Simulation summary

We ran PET-MAD-S 1.6 (machine-learned potential) on Cs3 F1 H2 (Immm) and found that its volume is 30.1 Å^3/atom.
When Ge2 La3 Ni2 (Immm) is calculated with SevenNet-l3i5 (machine-learned potential), the volume is 23.8 Å^3/atom.